First-principles data

Task: estimate the DFT-r2SCAN result for Sc4Ru3Cu in P4/mmm.
Answer: average Bader volume of Sc 10.3 Å3, average Bader volume of Ru 23.6 Å3 and average Bader volume of Cu 18.9 Å3

Q: What does DFT-r2SCAN give for Mg$_2$AgSn in P2$_1$/m, #11?
A: The average Bader volume of Mg is 7.4 Å3, the average Bader volume of Ag is 32.5 Å3 and the average Bader volume of Sn is 37.8 Å3.

Task: estimate the r²SCAN+rVV10 result for Ba$_2$GeAs$_2$ in P2$_1$/c, #14.
Answer: average Bader volume of Ba 28.4 Å3, average Bader volume of Ge 23.3 Å3 and average Bader volume of As 37.9 Å3

Task: estimate the DFT-r2SCAN result for CaRhAuGa$_2$ in P4/nmm, #129.
Answer: average Bader volume of Ca 14.1 Å3, average Bader volume of Rh 24.4 Å3, average Bader volume of Au 25.0 Å3 and average Bader volume of Ga 16.5 Å3